{"compound": "PtCuNi", "space_group": "F-43m", "method": "DFT (PBE)", "remark": "doubtful: it includes the strain energy of another functional's geometry", "formation enthalpy [eV atom⁻¹]": 0.41}
{"compound": "CdNiCr2O6", "space_group": "P1", "method": "PBE+U", "formation enthalpy [eV atom⁻¹]": -1.71}
{"compound": "CrMnTe2", "space_group": "P4/mmm", "method": "SevenNet-l3i5 (machine-learned potential)", "formation enthalpy [eV atom⁻¹]": -0.06}
{"compound": "PbGe2SiO8", "space_group": "C2", "method": "rSCAN", "remark": "doubtful: it includes the strain energy of another functional's geometry", "formation enthalpy [eV atom⁻¹]": -1.76}
{"compound": "W7Co", "space_group": "Im-3m", "method": "DFT-LDA", "remark": "doubtful", "formation enthalpy [eV atom⁻¹]": 0.12}
{"compound": "PtCd2Zn", "space_group": "P4/mmm", "method": "SevenNet-l3i5 (machine-learned potential)", "formation enthalpy [eV atom⁻¹]": -0.18}
{"compound": "Ga2InN3", "space_group": "P-3m1", "method": "r2SCAN meta-GGA", "formation enthalpy [eV atom⁻¹]": -0.03}
{"compound": "ordered Si0.5Ge0.5", "space_group": "Imm2", "method": "RPBE", "remark": "doubtful: it includes the strain energy of another functional's geometry", "formation enthalpy [eV atom⁻¹]": 0.04}
{"compound": "LaInPb", "space_group": "I41md", "method": "DFT (PBE)", "formation enthalpy [eV atom⁻¹]": -0.35}
{"compound": "Ta3Nb", "space_group": "Cmmm", "method": "PET-MAD-S 1.6 (machine-learned potential)", "formation enthalpy [eV atom⁻¹]": 0.00}
{"compound": "MoO3-II", "space_group": "P21/m", "method": "DFT-LDA", "remark": "doubtful: it includes the strain energy of another functional's geometry", "formation enthalpy [eV atom⁻¹]": -2.25, "experiment": "MoO3 (molybdite, Pnma): formation enthalpy = -745.2 kJ/mol (298 K)"}
{"compound": "NaLaPb2O6", "space_group": "Amm2", "method": "DFT (PBE)", "formation enthalpy [eV atom⁻¹]": -1.42}
{"compound": "K2AuAlI6", "space_group": "P4/mmm", "method": "WC", "remark": "doubtful: it includes the strain energy of another functional's geometry", "formation enthalpy [eV atom⁻¹]": -0.93}
{"compound": "LaTiAl2O6", "space_group": "I-42m", "method": "DFT (PBE)", "formation enthalpy [eV atom⁻¹]": -2.94}
{"compound": "Mg2Zn3Se5", "space_group": "R3m", "method": "AM05", "formation enthalpy [eV atom⁻¹]": -0.82}
{"compound": "Na2H2BiI", "space_group": "Pm", "method": "MACE-MPA-0 (machine-learned potential)", "remark": "doubtful: it relaxed to a cell whose proportions differ from the given one's by over 8%", "formation enthalpy [eV atom⁻¹]": -0.41}
{"compound": "ordered Sn0.8Ge0.2S0.6Te0.4", "space_group": "R3m", "method": "r2SCAN meta-GGA", "formation enthalpy [eV atom⁻¹]": -0.26}
{"compound": "LaMnAu2", "space_group": "P4/mmm", "method": "DFT (PBE)", "remark": "doubtful: it includes the strain energy of another functional's geometry", "formation enthalpy [eV atom⁻¹]": -0.34}
{"compound": "LiCaSb", "space_group": "P4/nmm", "method": "DFT (PBEsol)", "formation enthalpy [eV atom⁻¹]": -0.94}
{"compound": "ScAuSi", "space_group": "P-6m2", "method": "r2SCAN meta-GGA", "formation enthalpy [eV atom⁻¹]": -0.82}
{"compound": "Cd3Sc2O6", "space_group": "R3m", "method": "DFT-LDA", "formation enthalpy [eV atom⁻¹]": -2.53}
{"compound": "W3TaSe4Te4", "space_group": "Pmm2", "method": "PBE+D3(BJ)", "formation enthalpy [eV atom⁻¹]": -0.38}
{"compound": "LiDyPCl", "space_group": "R3m", "method": "r²SCAN+D3(BJ)", "remark": "doubtful: it includes the strain energy of another functional's geometry", "formation enthalpy [eV atom⁻¹]": -1.66}
{"compound": "Al3Sn", "space_group": "P63/mmc", "method": "DFT-LDA", "formation enthalpy [eV atom⁻¹]": 0.13}